intermetallic RuCuAl [F-43m]; PET-OMat-S (machine-learned potential); stiffness matrix element C11 113.3 GPa; stiffness matrix element C12 126.2 GPa; stiffness matrix element C44 -13.85 GPa
V2Ta5C6Si [R3m]; PET-OMat-S (machine-learned potential); stiffness matrix element C11 433.4 GPa; stiffness matrix element C12 176.8 GPa; stiffness matrix element C13 173.8 GPa; stiffness matrix element C33 397.1 GPa; stiffness matrix element C44 -1.67 GPa
intermetallic V2CuAl [P3m1]; SevenNet-0 (machine-learned potential); stiffness matrix element C11 180.8 GPa; stiffness matrix element C12 177.0 GPa; stiffness matrix element C13 136.3 GPa; stiffness matrix element C33 230.9 GPa; stiffness matrix element C44 19.95 GPa
intermetallic MoFeCo3Cu3 [P-4m2]; EAM (force field); stiffness matrix element C11 124.0 GPa; stiffness matrix element C12 145.6 GPa; stiffness matrix element C13 120.7 GPa; stiffness matrix element C33 137.6 GPa; stiffness matrix element C44 80.71 GPa
SbGaN2 [P3m1]; PBE (remark: doubtful: the cell is unstable against strain in DFT); stiffness matrix element C11 222.3 GPa; stiffness matrix element C12 73.88 GPa; stiffness matrix element C13 7.68 GPa; stiffness matrix element C33 17.31 GPa; stiffness matrix element C44 -7.82 GPa
lead chromium molybdenum oxide Pb2CrMoO8 [I-4m2]; MACE-MPA-0 (machine-learned potential); stiffness matrix element C11 83.18 GPa; stiffness matrix element C12 27.47 GPa; stiffness matrix element C13 43.55 GPa; stiffness matrix element C33 137.6 GPa; stiffness matrix element C44 -64.09 GPa
intermetallic MnCoNi2 [F-43m]; SevenNet-l3i5 (machine-learned potential); stiffness matrix element C11 177.9 GPa; stiffness matrix element C12 189.2 GPa; stiffness matrix element C44 144.8 GPa
B2 NbRu [Pm-3m]; PBEsol (remark: doubtful: the cell is unstable against strain in DFT); stiffness matrix element C11 158.8 GPa; stiffness matrix element C12 302.7 GPa; stiffness matrix element C44 79.10 GPa
titanium dioxide [P42/nmc], lattice fixed to that of ZrO2; rigid-ion Morse (force field); stiffness matrix element C11 273.2 GPa; stiffness matrix element C12 172.4 GPa; stiffness matrix element C13 27.99 GPa; stiffness matrix element C33 344.4 GPa; stiffness matrix element C44 -90.83 GPa
Mg4P2Se [P4/mmm]; LDA (remark: doubtful: the cell is unstable against strain in DFT); stiffness matrix element C11 126.7 GPa; stiffness matrix element C12 20.75 GPa; stiffness matrix element C13 26.46 GPa; stiffness matrix element C33 149.6 GPa; stiffness matrix element C44 30.97 GPa
body-centered cubic cobalt; PBEsol (remark: doubtful: the cell is unstable against strain in DFT); stiffness matrix element C11 202.9 GPa; stiffness matrix element C12 254.8 GPa; stiffness matrix element C44 153.3 GPa
intermetallic Li2TlIn [F-43m]; PET-OMat-S (machine-learned potential); stiffness matrix element C11 11.22 GPa; stiffness matrix element C12 21.69 GPa; stiffness matrix element C44 10.13 GPa